r²SCAN+rVV10 gives a freestanding (101)-oriented nonpolar Pbcn HfO₂ thin film with a thickness of 12 cation layers (indexed on a 4.9 × 5.7 × 5.2 Å cell, bare) (remark: this method missed its lab check) an expansion (+) or contraction (−) of the 1–2 cation layer spacing relative to bulk (numbering starts at the outermost layer, both faces averaged) of -33.3 %, an expansion (+) or contraction (−) of the 2–3 cation layer spacing relative to bulk (numbering starts at the outermost layer, both faces averaged) of 17.7 %, an expansion (+) or contraction (−) of the 3–4 cation layer spacing relative to bulk (numbering starts at the outermost layer, both faces averaged) of -6.5 %, an expansion (+) or contraction (−) of the 4–5 cation layer spacing relative to bulk (numbering starts at the outermost layer, both faces averaged) of 3.7 %, an expansion (+) or contraction (−) of the 5–6 cation layer spacing relative to bulk (numbering starts at the outermost layer, both faces averaged) of -2.1 % and an expansion (+) or contraction (−) of the 6–7 cation layer spacing relative to bulk (numbering starts at the outermost layer, both faces averaged) of 1.9 %.